Computed values

rev-vdW-DF2 gives subsurface interstitial C under the Si-terminated C54-TiSi2(111) surface (axes a < b < c, 1.5 C atoms/nm², most stable site 2.15 to 4.3 Å deep) (remark: this method missed its lab check on pure metals; the clean surface is partly reconstructed) an absorption energy (C taken from gaseous CH4 minus 2 H2, negative if exothermic) of 2.91 eV.